Task: estimate the optB88-vdW//rev-vdW-DF2 result for the reaction Ru(dmpd)* + O* → Ru(CH3C(CH2)CC(CH2)CH3)* + OH* on Ru(10-11) (dmpd: 2,4-dimethylpentadienyl) (remark: the same calculation in rev-vdW-DF2 missed its lab check).
Answer: ETS − EIS, with the reactants adsorbed separately as the initial state 1.75 eV

Task: estimate the RPBE//rev-vdW-DF2 result for the CH3CH2C(O)CHCHCHCHCH* + O* → CH3CH2C(O)CHCHCCHCH* + OH* step on the (110) surface of Mo.
Answer: ETS − EIS, with the reactants adsorbed separately as the initial state 1.50 eV